Simulation summary

Task: estimate the r²SCAN result for orthorhombic BaGe$_{2}$Pd$_{2}$ in Cmcm.
Answer: average Bader volume of Ba 28.3 Å³, average Bader volume of Pd 21.3 Å³ and average Bader volume of Ge 22.8 Å³

Q: What does r2SCAN shifted to the HSE06 gap give for hexagonal EuKO$_{2}$ in P6$_{3}$/mmc?
A: The long-wavelength refractive index is 1.82, the ion-clamped dielectric constant is 3.30, the refractive index n (λ = 589 nm) is 1.86, the long-wavelength Δn is 0.128, the birefringence (λ = 589 nm) is 0.152 and the V-number is 27.

Task: estimate the r²SCAN result for monoclinic F$_{6}$HoKRb$_{2}$ in P2$_{1}$/c.
Answer: principal EFG component V$_{zz}$ at the Rb site -2.55 ×10²¹ V/m², electric field gradient asymmetry η at the rubidium nucleus 0.24, Rb quadrupolar coupling constant C$_{Q}$ (absolute value) 8.23 MHz, highest nuclear quadrupole resonance frequency of rubidium 4.16 MHz, principal EFG component V$_{zz}$ at the K site -0.57 ×10²¹ V/m² and electric field gradient asymmetry η at the potassium nucleus 0.64

Q: What does r2SCAN+U give for MgMnV(PO4)2F2 in P1?
A: The conduction-band density-of-states effective mass is 8.3 m_e, the N$_{c}$ at room temperature is 6e+20 cm^-3, the separation between the lowest conduction band and the next one of the same spin is 0.89 eV, the hole effective mass m$_{p}$* is 9.8 m_e, the effective hole mass for density of states calculations is 12 m_e and the valence-band effective DOS at room temperature is 1e+21 cm^-3.

Q: What does r²SCAN give for orthorhombic Al$_{4}$FeSr in Pmma?
A: The volume is 19 Å³/atom.

Q: What does r²SCAN give for Nb2Fe3Zn in R-3m?
A: The C$_{11}$ is 312 GPa, the C$_{12}$ is 105 GPa, the C$_{13}$ is 91.7 GPa, the C$_{33}$ is 307 GPa, the C$_{44}$ is 67.8 GPa and the C$_{14}$ is 9.4 GPa.

Task: estimate the r2SCAN+U result for trigonal NaNiO$_{8}$S$_{2}$ in P$\bar{3}$.
Answer: avg. spin mag. moment per Ni (own + induced) 1 μB

Q: What does r²SCAN give for Pd2RhO4 in C2/m?
A: The Curie-Weiss temperature θ$_{CW}$ is 192 K.

Q: What does r²SCAN give for cubic In$_{2}$OTi$_{6}$ in Fm$\bar{3}$m?
A: The enthalpy of formation is -0.8 eV/atom.

Q: What does r2SCAN+U+rVV10 give for monoclinic Cl$_{6}$KVZn in C2/c?
A: The energy above the convex hull is 17 meV per atom and the theoretical density is 2.64 g/cm^3.

Q: What does r²SCAN give for tetragonal IrPdY$_{2}$ in P4/mmm?
A: The absorption cross section per particle volume (C$_{abs}$/V) for a small sphere immersed in water, 400 to 700 nm is 24 μm²/μm³ and the absorption cross section per particle volume (C$_{abs}$/V) for a small sphere immersed in water, 700 to 1350 nm is 5.9 μm²/μm³.

Task: estimate the r²SCAN result for trigonal Al$_{6}$Cu$_{3}$Fe in P3m1.
Answer: occupation n_3d per Fe atom 7.2, centroid of the occupied Fe 3d PDOS (E$_{F}$ = 0) -1.63 eV, occupation n_3d per Cu atom 9.7, centroid of the occupied Cu 3d PDOS (E$_{F}$ = 0) -4.37 eV, occupation n_3p per Al atom 2.3 and centroid of the occupied Al 3p PDOS (E$_{F}$ = 0) -3.95 eV